DFT results

Sr(N3)2 (space group Fddd, #70) by DD-RSH-CAM with spin-orbit coupling → calculated E_gap 6.96 eV
Sr2In2SnS7 (space group P2_1/m, #11) by r2SCAN+rVV10 → calculated E_gap 1.08 eV
AgGaSnSe4 (space group I-4, #82), start: r²SCAN by GW (G0W0@r2SCAN) → calculated E_gap 2.01 eV; vs observed: AgGaSnSe4 (tetragonal): band gap 1.7 eV
Li2HfO3 (space group Cmmm, #65) by G0W0 with spin-orbit coupling → calculated E_gap 6.64 eV